DFT results

The complex formed by C replacing Si and Ge replacing Si (C<sub>Si</sub>–Ge<sub>Si</sub>) in β-silicon nitride (charge 0) was studied in r²SCAN, where its Bader charge of one N atom 3.1 Å from the defect center equals -2.12 e, its mean Bader charge per atom for 2 Si atoms lying 3.2 Å from the defect center equals 3.10 e, its mean Bader charge per atom for 2 Si atoms lying 3.3 Å from the defect center equals 3.12 e, its Bader charge of one N atom 3.6 Å from the defect center equals -2.34 e and its mean Bader charge per atom for 2 Si atoms lying 4.2 Å from the defect center equals 3.10 e.